{"formula": "NaS2", "sg": "P-3m1", "xc": "r²SCAN+rVV10", "remark": "doubtful: it includes the strain energy of another functional's geometry", "ΔE (vs. I-42d phase) [meV per atom]": 948.7}
{"formula": "orthorhombic magnesium cobalt gallium oxide MgCoGa3O7", "sg": "No. 67", "xc": "PBE+U", "largest on-site spin moment [μ_B]": 3.060}
{"formula": "orthorhombic GeSiO4", "sg": "No. 20", "case": "uniaxially strained by +1% along [001]", "xc": "PET-OMat-S (machine-learned potential)", "mean atomic volume [Å3/atom]": 15.5}
{"formula": "orthorhombic molybdenum tungsten selenide Mo3WSe8", "sg": "No. 44", "xc": "PBE+D3(BJ)", "directionally averaged hole effective mass (harmonic mean) [mₑ]": 0.926}